[r2SCAN+rVV10] La4GeS3 [I4/mmm]: reflectance (450 nm) = 27 %, reflectance (550 nm) = 27 %, reflectance (633 nm) = 31 %, reflectance (650 nm) = 31 %
[DFT-r2SCAN] Mo5Cr3 [Cmmm]: reflectance (450 nm) = 59 %, reflectance (550 nm) = 59 %, reflectance (633 nm) = 60 %, reflectance (650 nm) = 61 %
[DFT-r2SCAN] Mg2PtSi2 [P4/mbm]: reflectance (450 nm) = 44 %, reflectance (550 nm) = 47 %, reflectance (633 nm) = 52 %, reflectance (650 nm) = 53 %
[r2SCAN+rVV10] ZnSn4Sb5 [R3m]: reflectance (450 nm) = 45 %, reflectance (550 nm) = 38 %, reflectance (633 nm) = 37 %, reflectance (650 nm) = 40 %